DFT results

r²SCAN run on copper (Fm-3m, #225), substitutional Ti-S pair (both on Cu sites), cell with 108 lattice sites, actual separation 2.40 Å, nominal site separation 2.53 Å, 4 mutual host neighbours finished: V_rel(pair) − ΣV_rel(isolated defects) = 0.1 Å³, largest displacement among the host lattice atoms = 0.13 Å, Bader charge on Ti = 1.40 e, minimum Ti-Cu distance = 2.57 Å, off-center displacement of Ti = 0.07 Å, Bader charge on S = -0.84 e
r²SCAN run on aluminum (Fm-3m, #225), Si_Al + N_i defect complex, supercell of 108 sites, pair distance 3.34 Å, 2 shared host neighbours, N with 4 neighbouring Al finished: V_rel(pair) − ΣV_rel(isolated defects) = -0.1 Å³, largest displacement among the host lattice atoms = 0.14 Å, Bader charge on Si = -1.66 e, minimum Si-Al distance = 2.75 Å, off-center displacement of Si = 0.07 Å, Bader charge on N = -2.46 e
r²SCAN run on iridium (Fm-3m, #225), interstitial nitrogen paired with off-centre substitutional oxygen on the iridium site, 108-site supercell, N–O distance 3.11 Å, no shared host neighbors, N coordinated by 4 Ir and O by 3 Ir finished: V_rel(pair) − ΣV_rel(isolated defects) = 0.3 Å³, largest displacement among the host lattice atoms = 0.26 Å, Bader charge on N = -0.86 e, minimum N-Ir distance = 1.90 Å, Bader charge on O = -0.80 e, minimum O-Ir distance = 2.00 Å
r²SCAN run on copper dialuminide (I4/mcm, #140), Ti_Al + H_i defect complex, θ phase structure, 96-site supercell, 3.49 Å apart, sharing no host neighbours, H beside 2 Al finished: V_rel(pair) − ΣV_rel(isolated defects) = 0.5 Å³, largest displacement among the host lattice atoms = 0.36 Å, Bader charge on Ti = 1.12 e, minimum Ti-Al distance = 2.66 Å, off-center displacement of Ti = 0.40 Å, Bader charge on H = -0.92 e
r²SCAN run on Ru (P63/mmc), Ti-C pair (Ti on Ru's site and interstitial C), 96-site supercell, 3.34 Å apart, sharing 3 host neighbours, C beside 6 Ru finished: V_rel(pair) − ΣV_rel(isolated defects) = -0.2 Å³, largest displacement among the host lattice atoms = 0.11 Å, Bader charge on Ti = 1.43 e, minimum Ti-Ru distance = 2.64 Å, off-center displacement of Ti = 0.04 Å, Bader charge on C = -0.84 e